Task: estimate the DFT-r2SCAN result for the (001) surface plane of As8 Fe8 Na1 Sr3 (C2/m, #12) (slab: large).
Answer: H adsorption energy (r2SCAN) 0.27 eV, adsorption energy of CO calculated with the r²SCAN functional -0.05 eV and r²SCAN adsorption energy difference ΔE_H − ΔE_CO 0.32 eV

Task: estimate the DFT-r2SCAN result for the (001) surface plane of Ni6 Sn1 W1 (Pmmn, #59).
Answer: H adsorption energy (r2SCAN) -0.64 eV, Cl adsorption energy (r2SCAN) -0.87 eV and difference in adsorption energies (H minus Cl) at the r²SCAN level 0.23 eV

Q: What does DFT-r2SCAN give for Cu3 Ga2 Ge5 Ni8 Zn1 (P1, #1)?
A: The H adsorption energy (r2SCAN) is -0.64 eV.

Q: What does DFT-r2SCAN give for the (211) surface of Ni2B (I4/mcm) (slab: large)?
A: The H adsorption energy (r2SCAN) is -0.68 eV, the adsorption energy of CH₃ calculated with the r²SCAN functional is 0.24 eV and the r²SCAN adsorption energy difference ΔE_H − ΔE_CH₃ is -0.92 eV.

Task: estimate the DFT-r2SCAN result for Cu3 Mg2 Si1 (P4₁32, #213) (slab: large).
Answer: H adsorption energy (r2SCAN) -0.54 eV

Q: What does DFT-r2SCAN give for the (021) surface plane of Ce1 Si1 (Cmcm, #63)?
A: The H adsorption energy (r2SCAN) is -0.49 eV, the N adsorption energy (r2SCAN) is -1.62 eV and the difference in adsorption energies (H minus N) at the r²SCAN level is 1.13 eV.

Task: estimate the DFT-r2SCAN result for the (101̄0) surface plane of NiAs-type PtSn (P6₃/mmc, #194) (slab: large).
Answer: H adsorption energy (r2SCAN) -0.23 eV, adsorption energy of CO calculated with the r²SCAN functional -0.69 eV and r²SCAN adsorption energy difference ΔE_H − ΔE_CO 0.45 eV

Task: estimate the DFT-r2SCAN result for the (100) surface plane of As10 P4 Pd4 Rh3 (P2₁/c, #14) (slab: large).
Answer: H adsorption energy (r2SCAN) -0.40 eV, S adsorption energy (r2SCAN) -0.17 eV and difference in adsorption energies (H minus S) at the r²SCAN level -0.23 eV

Q: What does DFT-r2SCAN give for the (101̄1) surface plane of B2 Ir1 (P6₃/mmc, #194) (slab: large)?
A: The H adsorption energy (r2SCAN) is -0.49 eV, the S adsorption energy (r2SCAN) is -0.81 eV and the difference in adsorption energies (H minus S) at the r²SCAN level is 0.32 eV.

Q: What does DFT-r2SCAN give for Co2 Ge6 Ni1 (Immm, #71) (slab: large)?
A: The H adsorption energy (r2SCAN) is -0.18 eV, the O adsorption energy (r2SCAN) is 0.86 eV and the difference in adsorption energies (H minus O) at the r²SCAN level is -1.05 eV.

Q: What does DFT-r2SCAN give for the (001) surface plane of H3 Mg1 Ni2 (Cmce, #64)?
A: The H adsorption energy (r2SCAN) is -0.57 eV.

Q: What does DFT-r2SCAN give for the (110) surface of Co2TiSi (Fm-3m) (slab: large)?
A: The H adsorption energy (r2SCAN) is -0.93 eV, the N adsorption energy (r2SCAN) is -1.85 eV and the difference in adsorption energies (H minus N) at the r²SCAN level is 0.92 eV.